Simulation summary

bare W(110), reaction [C2H5S]* + HfCp(NMe2)3 → NMe2* + [C2H5S]Hf(C5H5)(NMe2)2 (HfCp(NMe2)3 = (cyclopentadienyl)tris(dimethylamido)hafnium) at a full inhibitor layer of ethanethiol (bound by EtSH → C2H5S* + ½ H2; 6.1 per nm²), less one molecule per cell,, 1.48 nm² cell, gas at 10 Pa by transition-state theory on optB88-vdW//r2SCAN+rVV10 (remark: not checked against measurements; from a constrained structure, not a true saddle; the final products' energy is unknown; with estimated vibrations) => common logarithm of the net per-site reaction rate in s⁻¹ at 150 °C, competition from other reactions ignored -24.6, common logarithm of the net per-site reaction rate in s⁻¹ at 250 °C, competition from other reactions ignored -21.3, common logarithm of the net per-site reaction rate in s⁻¹ at 350 °C, competition from other reactions ignored -19.0
OH-terminated amorphous Al₂O₃ (7.2 OH nm⁻²), reaction Ru(tmm)(CO)3 → Ru(tmm)(CO)2* + CO (Ru(tmm)(CO)3 = tricarbonyl(trimethylenemethane)ruthenium) at a full inhibitor layer of ethanol (bound by EtOH + OH* → C2H5O* + H2O; 5.4 per nm²), supercell area 1.11 nm², p_gas = 10 Pa by transition-state theory on rev-vdW-DF2//r2SCAN+rVV10 (remark: not checked against measurements; from a constrained structure, not a true saddle; one patch of a glass that a learned potential made; the final products' energy is unknown; the slab has a lower form; with estimated vibrations) => common logarithm of the net per-site reaction rate in s⁻¹ at 150 °C, competition from other reactions ignored -56.2, common logarithm of the net per-site reaction rate in s⁻¹ at 250 °C, competition from other reactions ignored -45.5, common logarithm of the net per-site reaction rate in s⁻¹ at 350 °C, competition from other reactions ignored -38.3
OH-terminated amorphous SiO₂ (4.1 OH nm⁻²), reaction O-H* + GeH4 → O-GeH3* + H2, supercell area 1.45 nm², p_gas = 10 Pa by transition-state theory on rev-vdW-DF2//r2SCAN+rVV10 (remark: this method missed its lab check on sticking probabilities; one patch of a glass that a learned potential made; the adsorbed and transition states count from slightly different forms of the surface; the slab has a lower form) => common logarithm of the net per-site reaction rate in s⁻¹ at 150 °C, competition from other reactions ignored -14.6, common logarithm of the net per-site reaction rate in s⁻¹ at 250 °C, competition from other reactions ignored -11.6, common logarithm of the net per-site reaction rate in s⁻¹ at 350 °C, competition from other reactions ignored -9.5, common logarithm of the net per-site reaction rate in s⁻¹ at 450 °C, competition from other reactions ignored -8.0
OH-terminated amorphous HfO₂ (6.7 OH nm⁻²), reaction [C2H5O]* + HfCl4 → Cl* + [C2H5O]HfCl3 at a full inhibitor layer of ethanol (bound by EtOH + OH* → C2H5O* + H2O; 5.9 per nm²), less one molecule per cell,, supercell area 1.19 nm², p_gas = 10 Pa by transition-state theory on rev-vdW-DF2//r2SCAN+rVV10 (remark: not checked against measurements; from a constrained structure, not a true saddle; in the adsorbed product the ligand only bridges to the surface; one patch of a glass that a learned potential made; the separated products may be too high; the top may be a constrained point on the way into the layer; with estimated vibrations) => common logarithm of the net per-site reaction rate in s⁻¹ at 150 °C, competition from other reactions ignored 1.8, common logarithm of the net per-site reaction rate in s⁻¹ at 250 °C, competition from other reactions ignored 1.3, common logarithm of the net per-site reaction rate in s⁻¹ at 350 °C, competition from other reactions ignored 1.0
pristine Mo(110), reaction HfCl4 → HfCl3* + Cl* at a full inhibitor layer of bis(dimethylamino)dimethylsilane (bound by SiMe2(NMe2)2 → SiC6H17N2* + ½ H2; 2.0 per nm²), supercell area 1.54 nm², p_gas = 10 Pa by transition-state theory on rev-vdW-DF2//r2SCAN+rVV10 (remark: not checked against measurements; from a constrained structure, not a true saddle; the inhibitors move aside, over an unknown barrier; the top may be a constrained point on the way into the layer; with estimated vibrations) => common logarithm of the net per-site reaction rate in s⁻¹ at 150 °C, competition from other reactions ignored -4.0, common logarithm of the net per-site reaction rate in s⁻¹ at 250 °C, competition from other reactions ignored -3.2, common logarithm of the net per-site reaction rate in s⁻¹ at 350 °C, competition from other reactions ignored -2.7
pristine Ru(0001), reaction Hf(NEtMe)4 → Hf(NEtMe)3* + NEtMe* (Hf(NEtMe)4 = tetrakis(ethylmethylamido)hafnium) at a full inhibitor layer of butylphosphonic acid (bound by BuPO3H2 → PC4H10O3* + ½ H2; 5.7 per nm²), supercell area 1.57 nm², p_gas = 10 Pa by transition-state theory on optB88-vdW//r2SCAN+rVV10 (remark: not checked against measurements; a surface atom is drawn up, over an unknown barrier; from a constrained structure, not a true saddle; the final products' energy is unknown; the reference layer relaxed to a lower form; the top may be a constrained point on the way into the layer; with estimated vibrations) => common logarithm of the net per-site reaction rate in s⁻¹ at 150 °C, competition from other reactions ignored -76.4, common logarithm of the net per-site reaction rate in s⁻¹ at 250 °C, competition from other reactions ignored -63.2, common logarithm of the net per-site reaction rate in s⁻¹ at 350 °C, competition from other reactions ignored -54.1
amorphous Si₃N₄ with 4.3×10¹⁴ cm⁻² NH₂ and 4.3×10¹⁴ cm⁻² NH, reaction Mo(CO)6 → MoC6O6(NH2)* (in which the surface's Si-N bond parts, with what it took from the surface in brackets) at a full inhibitor layer of acetic acid (bound by AcOH + NH2* → C2H3O2* + NH3; 4.3 per nm²), supercell area 1.16 nm², p_gas = 10 Pa by transition-state theory on ωB97M-V//r2SCAN+rVV10 (remark: not checked against measurements; its edge-sharing tetrahedra may be unusually reactive; one patch of a glass that a learned potential made; the slab has a lower form; with estimated vibrations) => common logarithm of the net per-site reaction rate in s⁻¹ at 150 °C, competition from other reactions ignored -14.9, common logarithm of the net per-site reaction rate in s⁻¹ at 250 °C, competition from other reactions ignored -12.1, common logarithm of the net per-site reaction rate in s⁻¹ at 350 °C, competition from other reactions ignored -10.3
bare Cu(111), reaction Hf(NMe2)4 → Hf(NMe2)3* + NMe2* (Hf(NMe2)4 = tetrakis(dimethylamido)hafnium) at a full inhibitor layer of thiophene (bound by thiophene → C4H3S* + ½ H2; 4.7 per nm²), less one molecule per cell,, 1.48 nm² cell, gas at 10 Pa by transition-state theory on rev-vdW-DF2//r2SCAN+rVV10 (remark: not checked against measurements; a surface atom is drawn up, over an unknown barrier; an unconfirmed saddle; the inhibitors move aside, over an unknown barrier; the product can fall back, so it assumes a further step that takes 1 s; with estimated vibrations) => common logarithm of the net per-site reaction rate in s⁻¹ at 150 °C, competition from other reactions ignored -33.6, common logarithm of the net per-site reaction rate in s⁻¹ at 250 °C, competition from other reactions ignored -30.7, common logarithm of the net per-site reaction rate in s⁻¹ at 350 °C, competition from other reactions ignored -28.7